With HSE12s, we obtain for a neutral missing Hf atom in rhombohedral Hf6O (R-3) (periodic cell with 28 atoms) a density of states within about 0.4 eV of the Fermi energy of 0.485 states/eV per atom.
Calculations on Pt replacing Ni in cubic Rh2NiSn (Fm-3m) (1/8 substitution) with PBEsol+DMFT yield a maximum dynamically screened moment of a d shell in the paramagnetic state of 0.843 μB and a maximum instantaneous local moment of a d shell of 1.161 μB.
With PBEsol, we obtain for a hexagonal YbAgBi(10-10) slab (P63mc) (slab thickness = 8.3 Å) a γ_surf of 0.92 J/m^2.
With HSE06, we obtain for an orthorhombic In2AlNP2(100) slab (Imm2) (slab thickness = 9.4 Å) a calculated direct gap E_g,dir of 1.479 eV.